According to PBEsol, Ca2CoPt3 (space group C2/m) has a unit-cell edge length a of 8.816 Å, a b lattice parameter of 5.409 Å, a unit-cell edge length c of 5.160 Å, a ρ of 11.55 g/cm^3, a mean NN distance of 2.722 Å and a ∠(a, c) of the conventional cell of 122.2 degrees.

According to HSE06, S2SeTe3Zn6 (space group P1, #1) (external pressure of 2 GPa) has a unit-cell edge length a of 7.045 Å, a b lattice parameter of 7.062 Å, a unit-cell edge length c of 7.062 Å, a ρ of 5.312 g/cm^3, a mean NN distance of 2.418 Å and a minimum distance from S to its nearest neighbors of 2.319 Å.